Computed values

Q: What does LC-ωPBE-D3(BJ)/SMD//B3LYP-D4 with no outer waters give for the aqueous conversion of [TiO(C2H6O2)(H2O)3]²⁺ (distorted octahedral, singlet, ligand bound by 2 alcohol OH, protonated at coordinated alcohol O ×2) to [TiO(C2H6O2)(H2O)4]²⁺ (octahedral, singlet, ligand bound by 1 alcohol OH, protonated at alcohol O and coordinated alcohol O) (balanced by liquid water; ligand, in any protonation state: ethylene glycol) (remark: not checked against measurements)?
A: The standard Gibbs energy change at 25 °C is 18.0 kJ/mol.